First-principles data

| compound | case | theory | remark | result |
|---|---|---|---|---|
| clean Ge(001)-2×1, strained by +1.5% in its plane | reaction SiHCl3(g) → SiHCl2* + Cl* (dissociative adsorption; the two halves go to facing atoms of two dimer rows) at whichever two nearby dimer atoms give the lowest path (bare Ge and bare Ge), 2.64 nm² cell | transition-state theory on rev-vdW-DF2//r2SCAN+rVV10 | r2SCAN+rVV10 missed its lab check on barriers | log10 of the rate of crossing the barrier in s⁻¹ (from the gas at 1 Torr, per free site, 300 °C) 3.0; log10 of the rate of crossing the barrier in s⁻¹ (from the gas at 1 Torr, per free site, 400 °C) 2.7; log10 of the rate of crossing the barrier in s⁻¹ (from the gas at 1 Torr, per free site, 500 °C) 2.5; log10 of the rate constant of crossing the barrier in s⁻¹ (from the adsorbed state, 300 °C) 11.1; log10 of the rate constant of crossing the barrier in s⁻¹ (from the adsorbed state, 400 °C) 11.2; log10 of the rate constant of crossing the barrier in s⁻¹ (from the adsorbed state, 500 °C) 11.3 |
| H-passivated Si(111) | reaction Si2H6(g) + H* → Si2H5* + H2(g) (exchange with a surface group; the molecule's Si atom gives one of its own H atoms to the leaving group, and takes the surface's) at a surface Si atom, computational cell spanning 1.15 nm^2 | transition-state theory on HSE06-D3(BJ)//r2SCAN+rVV10 with a CCSD(T) cluster correction | not checked against measurements | log10 of the rate of crossing the barrier in s⁻¹ (from the gas at 1 Torr, per free site, 400 °C) -10.8; log10 of the rate of crossing the barrier in s⁻¹ (from the gas at 1 Torr, per free site, 600 °C) -7.2; log10 of the rate of crossing the barrier in s⁻¹ (from the gas at 1 Torr, per free site, 800 °C) -4.9; log10 of the rate of crossing the barrier in s⁻¹ (from the gas at 1 Torr, per free site, 1000 °C) -3.3; log10 of the rate constant of crossing the barrier in s⁻¹ (from the adsorbed state, 400 °C) -3.2; log10 of the rate constant of crossing the barrier in s⁻¹ (from the adsorbed state, 600 °C) 0.7 |
| pristine Ru(0001) surface | reaction SiCl4 → SiCl3* + Cl* (dissociative adsorption), 1.01 nm² simulation cell | transition-state theory on rev-vdW-DF2//r2SCAN+rVV10 | r2SCAN+rVV10 missed its lab check on barriers | log10 of the rate of crossing the barrier in s⁻¹ (from the gas at 1 Torr, per free site, 200 °C) 4.5; log10 of the rate of crossing the barrier in s⁻¹ (from the gas at 1 Torr, per free site, 300 °C) 4.1; log10 of the rate of crossing the barrier in s⁻¹ (from the gas at 1 Torr, per free site, 400 °C) 3.8; log10 of the rate constant of crossing the barrier in s⁻¹ (from the adsorbed state, 100 °C) 9.7; log10 of the rate constant of crossing the barrier in s⁻¹ (from the adsorbed state, 200 °C) 10.3; log10 of the rate constant of crossing the barrier in s⁻¹ (from the adsorbed state, 300 °C) 10.8 |
| a-SiO₂ with 4.1 OH/nm² | etch step (*O)3Si(OH) + HF(g) → (*O)3SiF + H2O(g) (HF replacing OH, with a neighbouring group of the surface as the proton's relay), Si site with initial Si–O bond lengths of 1.59, 1.61, 1.64 and 1.65 Å, cell area 1.45 nm² | transition-state theory on RPBE//r2SCAN+rVV10 | r2SCAN+rVV10 missed its lab check on barriers; one patch of a glass that a learned potential made; one site of one small amorphous model; the surface is metastable, as it has a lower form | log10 of the rate of crossing the barrier in s⁻¹ (from the gas at 1 Torr, per free site, 250 °C) -2.9; log10 of the rate of crossing the barrier in s⁻¹ (from the gas at 1 Torr, per free site, 600 °C) -1.0; log10 of the rate constant of crossing the barrier in s⁻¹ (from the adsorbed state, 25 °C) -4.0; log10 of the rate constant of crossing the barrier in s⁻¹ (from the adsorbed state, 250 °C) 2.6; log10 of the rate constant of crossing the barrier in s⁻¹ (from the adsorbed state, 600 °C) 6.1 |
| 4H-SiC(0001) surface with each topmost Si atom capped by one OH | etch step (*C)3Si(OH) + HF(g) → (*C)2SiF(OH) + *CH (HF breaking the Si-C back bond), lateral cell size: 0.98 nm² | transition-state theory on RPBE//r2SCAN+rVV10 | r2SCAN+rVV10 missed its lab check on barriers; on the hexagonally stacked one of this polytype's two terraces | log10 of the rate of crossing the barrier in s⁻¹ (from the gas at 1 Torr, per free site, 25 °C) -60.2; log10 of the rate of crossing the barrier in s⁻¹ (from the gas at 1 Torr, per free site, 250 °C) -33.4; log10 of the rate of crossing the barrier in s⁻¹ (from the gas at 1 Torr, per free site, 600 °C) -19.1; log10 of the rate constant of crossing the barrier in s⁻¹ (from the adsorbed state, 25 °C) -52.2 |
| clean Si(001)-2×1 with a single Ge atom at the nearest non-bonded equivalent surface site | reaction GeH4(g) → GeH3* + H* (dissociative adsorption) at the two atoms of one dimer (bare Si and bare Si), 2.36 nm² simulation cell | transition-state theory on HSE06-D3(BJ)//r2SCAN+rVV10 | r2SCAN+rVV10 missed its lab check on barriers | log10 of the rate of crossing the barrier in s⁻¹ (from the gas at 1 Torr, per free site, 400 °C) 3.8; log10 of the rate of crossing the barrier in s⁻¹ (from the gas at 1 Torr, per free site, 600 °C) 3.6; log10 of the rate of crossing the barrier in s⁻¹ (from the gas at 1 Torr, per free site, 800 °C) 3.6; log10 of the rate of crossing the barrier in s⁻¹ (from the gas at 1 Torr, per free site, 1000 °C) 3.6; log10 of the rate constant of crossing the barrier in s⁻¹ (from the adsorbed state, 400 °C) 9.0; log10 of the rate constant of crossing the barrier in s⁻¹ (from the adsorbed state, 600 °C) 9.8 |
| amorphous HfO2 with 6.7 F per nm² | ligand transfer F* + SiCl4 → Cl* + SiFCl3, which hands Cl to a top Hf atom (originally bonded to 5 F and 1 O), 1.19 nm² cell | transition-state theory on ωB97M-V//r2SCAN+rVV10 | r2SCAN+rVV10 missed its lab check on barriers; one patch of a glass that a learned potential made; the surface is metastable, as it has a lower form | log10 of the rate of crossing the barrier in s⁻¹ (from the gas at 1 Torr, per free site, 150 °C) -1.8; log10 of the rate of crossing the barrier in s⁻¹ (from the gas at 1 Torr, per free site, 250 °C) -1.4; log10 of the rate of crossing the barrier in s⁻¹ (from the gas at 1 Torr, per free site, 350 °C) -1.0; log10 of the rate constant of crossing the barrier in s⁻¹ (from the adsorbed state, 150 °C) 2.0; log10 of the rate constant of crossing the barrier in s⁻¹ (from the adsorbed state, 250 °C) 3.8; log10 of the rate constant of crossing the barrier in s⁻¹ (from the adsorbed state, 350 °C) 5.0 |
| bare (010) face of alpha-phase MoO₃ | ligand transfer O* + NbF5 → O-NbF4* + F*, which hands F to a top Mo atom (originally bonded to 6 O), in-plane supercell area: 1.29 nm2 | transition-state theory on RPBE//r2SCAN+rVV10 | not checked against measurements; a higher saddle may lie on the way; a lower path may exist; the slab may be too thin | log10 of the rate of crossing the barrier in s⁻¹ (from the gas at 1 Torr, per free site, 150 °C) -21.3; log10 of the rate of crossing the barrier in s⁻¹ (from the gas at 1 Torr, per free site, 250 °C) -17.2; log10 of the rate of crossing the barrier in s⁻¹ (from the gas at 1 Torr, per free site, 350 °C) -14.4 |
| otherwise H-covered Si(001)-2×1, with one As atom just under the site | reaction SiH2Cl2(g) → SiH2Cl* + Cl* (dissociative adsorption) at the two atoms of one dimer (bare Si and bare Si), 2.36 nm² cell | transition-state theory on RPBE//r2SCAN+rVV10 | r2SCAN+rVV10 missed its lab check on barriers; a barrierless path may exist | log10 of the rate of crossing the barrier in s⁻¹ (from the gas at 1 Torr, per free site, 400 °C) -4.2; log10 of the rate of crossing the barrier in s⁻¹ (from the gas at 1 Torr, per free site, 600 °C) -2.9; log10 of the rate of crossing the barrier in s⁻¹ (from the gas at 1 Torr, per free site, 800 °C) -2.0; log10 of the rate of crossing the barrier in s⁻¹ (from the gas at 1 Torr, per free site, 1000 °C) -1.4 |
| bare wz-ZnO(10-10) | ligand transfer O* + CCl4 → O-CCl3* + Cl*, which hands Cl to a top Zn atom (originally bonded to 3 O), in-plane supercell area: 1.34 nm2 | transition-state theory on r2SCAN+rVV10 | not checked against measurements | log10 of the rate of crossing the barrier in s⁻¹ (from the gas at 1 Torr, per free site, 150 °C) 1.4; log10 of the rate of crossing the barrier in s⁻¹ (from the gas at 1 Torr, per free site, 250 °C) 1.5; log10 of the rate of crossing the barrier in s⁻¹ (from the gas at 1 Torr, per free site, 350 °C) 1.7; log10 of the rate constant of crossing the barrier in s⁻¹ (from the adsorbed state, 150 °C) 3.4; log10 of the rate constant of crossing the barrier in s⁻¹ (from the adsorbed state, 250 °C) 5.3; log10 of the rate constant of crossing the barrier in s⁻¹ (from the adsorbed state, 350 °C) 6.5 |
| α-Al₂O₃(0001), hydroxylated, 15.3 bridging OH groups/nm² | reaction O-H* + InMe3 → O-InMe2* + CH4 (first ligand exchange), 1.37 nm² simulation cell | transition-state theory on r2SCAN+rVV10 | this method missed its lab check on barriers | log10 of the rate of crossing the barrier in s⁻¹ (from the gas at 1 Torr, per free site, 200 °C) 2.5; log10 of the rate of crossing the barrier in s⁻¹ (from the gas at 1 Torr, per free site, 300 °C) 1.9; log10 of the rate of crossing the barrier in s⁻¹ (from the gas at 1 Torr, per free site, 400 °C) 1.5; log10 of the rate constant of crossing the barrier in s⁻¹ (from the adsorbed state, 100 °C) 0.9; log10 of the rate constant of crossing the barrier in s⁻¹ (from the adsorbed state, 200 °C) 3.4; log10 of the rate constant of crossing the barrier in s⁻¹ (from the adsorbed state, 300 °C) 5.1 |
| beta-Si₃N₄ (0001) surface, 6.0 NH₂/nm² + 6.0 NH/nm² | reaction N-H* + HfCl4 → N-HfCl3* + HCl (first ligand exchange), 1.50 nm² simulation cell | transition-state theory on r2SCAN+rVV10 | this method missed its lab check on barriers; a lower path may exist; the products lie above the transition state | log10 of the rate of crossing the barrier in s⁻¹ (from the gas at 1 Torr, per free site, 400 °C) 4.2 |